compound	system	method	remark	result
bare AlN(10-10)	C atom (bonded to 3 H and Si; one of 3 alike) of intact adsorbed SiMe3(NMe2), coverage 1.08 per nm²	r2SCAN ΔSCF on r2SCAN+rVV10 geometries	its lab check passed, but had no case like this; at best metastable, as a reacted form is lower	carbon 1s ionisation energy referred to the adsorbate-free surface's vacuum level after calibration against a single measured line 289.17 eV
gaseous acetaldehyde (MeCHO)	C atom (bonded to H, O and C), free gas-phase molecule	PBEsol ΔSCF on r2SCAN+rVV10 geometries	-	C 1s ionization potential (IP, relative to vacuum, aligned to one experimental line) 294.02 eV; C 1s core-level shift with respect to C bound to 4 H atoms in gaseous CH4 3.18 eV
pristine monoclinic ZrO2(-111)	C atom (bonded to 3 H and C; one of 2 alike) of intact adsorbed iPrOH, at a coverage of 0.75/nm²	PBEsol ΔSCF on r2SCAN+rVV10 geometries	its lab check passed, but had no case like this	carbon 1s ionisation energy referred to the adsorbate-free surface's vacuum level after calibration against a single measured line 290.26 eV
bare Si(100), with buckled dimers (p(2×2))	C atom (bonded to 2 C and O) of intact adsorbed acetylacetone (enol), coverage 0.85 per nm²	r2SCAN ΔSCF on r2SCAN+rVV10 geometries	at best metastable, as a reacted form is lower; less sure, as electrons probably drifted into a level that the hole pulls down	carbon 1s ionisation energy referred to the adsorbate-free surface's vacuum level after calibration against a single measured line 291.03 eV
SiO2 (amorphous, 4.1 surface OH per nm²)	C atom (in C7H9O2Si; bonded to 3 H and O) of the adsorbed product of the step O-SiPh(OMe)2* + H2O → O-SiPh(OH)(OMe)* + MeOH (earlier: SiPh(OMe)3 binds at O-H and loses OMe as MeOH), at a coverage of 0.69/nm²	r2SCAN ΔSCF on r2SCAN+rVV10 geometries	its lab check passed, but had no case like this; one small patch, and a learned potential made the glass; the surface is metastable, as it has a lower form; the product may have lower forms	carbon 1s ionisation energy referred to the adsorbate-free surface's vacuum level after calibration against a single measured line 292.46 eV
Al2O3 (amorphous, 7.2 surface OH per nm²)	C atom (bonded to 3 H and N; one of 6 alike) of intact adsorbed SiH(NMe2)3, at a coverage of 0.90/nm²	r2SCAN ΔSCF on r2SCAN+rVV10 geometries	its lab check passed, but had no case like this; one small patch, and a learned potential made the glass; the surface is metastable, as it has a lower form	carbon 1s ionisation energy referred to the adsorbate-free surface's vacuum level after calibration against a single measured line 291.32 eV
nitrided SiO2 on the (11-20) face of 4H-SiC	mean line of the regular C atoms inside the 4H-SiC in a stack	PBEsol ΔSCF on HSE06 geometries	one small model of the interface	C 1s binding energy relative to the 4H-SiC valence band maximum, calibrated to one measured line 282.26 eV
β-Si3N4(0001) (6.0 NH2/nm², 6.0 NH/nm²)	C atom (in a molecule with no bond to the surface; bonded to 3 H and C) of intact adsorbed acetic acid, at a coverage of 0.67/nm²	r2SCAN ΔSCF on r2SCAN+rVV10 geometries	its lab check passed, but had no case like this	carbon 1s ionisation energy referred to the adsorbate-free surface's vacuum level after calibration against a single measured line 289.68 eV
(-111)-oriented monoclinic HfO2 after surface hydroxylation (2.3 × 10¹⁴ terminal and 2.3 × 10¹⁴ bridging OH groups/cm²)	C atom (bonded to O and Ru; one of 3 alike) of intact adsorbed tricarbonyl(1,3-cyclohexadiene)ruthenium, at a coverage of 0.76/nm²	HSE06 ΔSCF on r2SCAN+rVV10 geometries	its lab check passed, but had no case like this; less sure, as electrons probably drifted into a level that the hole pulls down	carbon 1s ionisation energy referred to the adsorbate-free surface's vacuum level after calibration against a single measured line 293.28 eV
O-covered Ir(111) (0.25 ML, fcc sites, 2×2)	C atom (in C4F5; bonded to F and 2 C, and to Ir of the surface; one of 2 alike) of reacted hexafluorobutadiene (split into F (on Ir) and C4F5 (on Ir and O)), at a coverage of 0.98/nm²	PBEsol ΔSCF on r2SCAN+rVV10 geometries	its lab check passed, but had no case like this; other products may be lower	binding energy Eb of the carbon 1s level with respect to the Fermi energy after calibration to one experimental line 285.79 eV
bare Mo(110) surface	C atom (bonded to H and 2 C, and to 2 Mo of the surface; one of 2 alike) of intact adsorbed pyrrole, at a coverage of 0.89/nm²	RPBE ΔSCF on r2SCAN+rVV10 geometries	its lab check passed, but had no case like this	binding energy Eb of the carbon 1s level with respect to the Fermi energy after calibration to one experimental line 284.31 eV
bare Co(0001) surface	C atom (in C6H5S; bonded to H and 2 C) of reacted PhSH (split into C6H5S (on Co) and H (on Co)), at a coverage of 1.19/nm²	PBEsol ΔSCF on r2SCAN+rVV10 geometries	its lab check passed, but had no case like this; other products may be lower	binding energy Eb of the carbon 1s level with respect to the Fermi energy after calibration to one experimental line 284.68 eV